{"compound": "bare C54-TiSi2(001)", "system": "surface Ti atom (bonded to 7 Si, and to N of the adsorbate; 0.2 Å above the adsorbate-free surface's top heavy atom; one of 2 alike) beside intact adsorbed Ta(NtBu)(NEt2)3, coverage 0.64 per nm²", "method": "r2SCAN ΔSCF on r2SCAN+rVV10 geometries", "remark": "its lab check passed, but had no case like this; the thin slab distorts; the surface is metastable, as it has a lower form; partly dissociated, with a bond stretched by over 18%; its calibration, in a metal, may not carry over; at best metastable, as a reacted form is lower; a bond of the surface opens", "core-level Ti 2p3/2 binding energy (from the Fermi level, calibrated to one measured line) [eV]": 454.10}
{"compound": "hydroxylated anatase TiO2(001), with 4.7 terminal OH per nm²", "system": "Ti atom (in C12H30N3Ti; bonded to 3 N, and to O of the surface) of the adsorbed product of the step O-H* + Ti(NEt2)4 → O-Ti(NEt2)3* + HNEt2, coverage 0.78 per nm²", "method": "PBEsol ΔSCF on r2SCAN+rVV10 geometries", "remark": "its lab check passed, but had no case like this; the real surface's full reconstruction is left out; its calibration, in a metal, may not carry over; the product may have lower forms; less sure for a transition metal in a compound", "core-level Ti 2p3/2 binding energy (from the vacuum level of the adsorbate-free surface, calibrated to one measured line) [eV]": 460.49}